| compound | symmetry | system | theory | volume per atom [Å³ per atom] |
|---|---|---|---|---|
| RhSeSO8 | Cm | at 2 GPa | rev-vdW-DF2 | 12.5 |
| Sr2Zn3Ga4Pb | P-4m2 | +1.6% uniaxial strain along [110] | PET-MAD-S 1.6 (machine-learned potential) | 22.1 |
| Fe2Pt3Ni7 | C2/m | - | r2SCAN+rVV10 | 12.0 |
| Cu2GeO3 | Cm | - | DFT-HSE06 | 11.6 |